Crystal, System, Functional, Remark, Result
isolated Ir adatom on Rh(111) under 3% biaxial tensile strain, -, r2SCAN+rVV10, not checked against measurements; functionals disagree on its spin; the slab's magnetism may be an artefact, hopping diffusion barrier in the easiest direction 0.255 eV
additional N atom in a-Ta₃₆Si₁₄N₅₀, "in one cell, at the highest saddle of the easiest endless path, with nearby atoms Si 2.03, Ta 2.09, Ta 2.09, Si 2.19, Si 2.20, Ta 2.51 Å away", r2SCAN, a learned potential made the glass, imaginary vibrational frequency of N in the fixed host (lowest of three modes) 227 cm⁻¹; vibrational frequency of N in the fixed host (middle of three modes) 520 cm⁻¹; vibrational frequency of N in the fixed host (highest of three modes) 602 cm⁻¹
the reaction CH3CHNCH3* → CH3CNCH3* + H* on Al/Rh-terminated RhAl(110), -, r2SCAN+rVV10//rev-vdW-DF2, the same calculation in rev-vdW-DF2 missed its lab check, activation barrier from the adsorbed reactant 0.08 eV; energy of the transition state relative to the gas-phase reactant -1.21 eV
gaseous GeMe(OH)2, name: dihydroxo(methyl)germanium, ωB97M-V//ωB97X-D3(BJ), -, Ge 4p share of the extra electron's orbital in the relaxed anion 41 %; Ge 4s share of the extra electron's orbital in the relaxed anion 23 %; C 2p share of the extra electron's orbital in the relaxed anion 12 %; O 2p share of the extra electron's orbital in the relaxed anion 12 %; H 1s share of the extra electron's orbital in the relaxed anion 6 %; root-mean-square radius of the extra electron's orbital in the relaxed anion 1.9 Å